Calculated properties

crystal  space group  case  theory  remark  result
Zr₄HfTaMo₂C₈  C2/m  under biaxial strain of +2% in the (001) plane  BEEF-vdW  -  density of states within about 0.4 eV of the Fermi level 0.367 states/eV per atom
Cu₂CdSnTe₄  P1  -  PBEsol  doubtful: it relaxed to a cell whose proportions differ from the given one's by over 8%  density of states within about 0.4 eV of the Fermi level 0.327 states/eV per atom; energy relative to the I-42m order 44.30 meV/atom
AlInBi4Se8  P2/m  +1% uniaxial strain along [100]  PBEsol  doubtful: it relaxed to a cell whose proportions differ from the given one's by over 8%  density of states within about 0.4 eV of the Fermi level 0.394 states/eV per atom; energy relative to the unstrained cell 0.353 meV/atom; uniaxial stress, positive in tension 0.482 GPa
Ga₃B₄N₄P₃  R3m  under 3 GPa  rev-vdW-DF2  -  density of states within about 0.4 eV of the Fermi level 0.100 states/eV per atom
BaSrIrO₄  Cmmm  -  r2SCAN  doubtful: the cells may be in different spin or electronic states, so their differences needn't come from the stated change  density of states within about 0.4 eV of the Fermi level 0.451 states/eV per atom
La5Sn2O12  C2/m  -  EV93  -  density of states within about 0.4 eV of the Fermi level 0.915 states/eV per atom
FeAu₂In  Pmmm  -  r2SCAN  -  density of states within about 0.4 eV of the Fermi level 0.506 states/eV per atom; highest zone-centre vibration of the computed cell 166.5 cm⁻¹; largest spin moment on one atom 3.080 μB; orbital moment of the most magnetic element 0.048 μB
NiPtIr6  P4/nmm  -  PBEsol  -  density of states within about 0.4 eV of the Fermi level 1.285 states/eV per atom; spin polarisation near the Fermi level -0.94 %; largest spin moment on one atom 0.287 μB
AgCr4MnSe8  F-43m  -  r2SCAN  -  density of states within about 0.4 eV of the Fermi level 0.254 states/eV per atom; spin polarisation near the Fermi level 68.75 %; largest spin moment on one atom 4.261 μB
PdAgCuO4  Imma  -1% biaxial strain in the (001) plane  r2SCAN  -  density of states within about 0.4 eV of the Fermi level 0.425 states/eV per atom; energy relative to the unstrained cell 1.152 meV/atom; mean in-plane stress, positive in tension -1.400 GPa
PdCrO4  Cmmm  spins parallel  LDA  -  density of states within about 0.4 eV of the Fermi level 0.468 states/eV per atom; spin polarisation near the Fermi level 23.74 %; largest spin moment on one atom 1.126 μB
C₈H₂₄Cl₂AgN₄O₈  P1̄  -  PBEsol+D3(BJ)  -  density of states within about 0.4 eV of the Fermi level 0.060 states/eV per atom
Sr₂Au₁₀AlGa  P4̄m2  -  MVS  -  density of states within about 0.4 eV of the Fermi level 0.327 states/eV per atom
Fe2Pd3Au  P4/mmm  no spin  PBEsol  -  density of states within about 0.4 eV of the Fermi level 1.873 states/eV per atom
niobium(IV) selenide (NbSe₂)  P6₃/mmc  under biaxial strain of -1% in the (0001) plane  r²SCAN+D3(BJ)  -  density of states within about 0.4 eV of the Fermi level 0.587 states/eV per atom; energy relative to the unstrained cell 2.357 meV/atom; mean in-plane stress, positive in tension -1.764 GPa
V₇Pd₉  I4/mmm  -  HSE06  -  density of states within about 0.4 eV of the Fermi level 0.657 states/eV per atom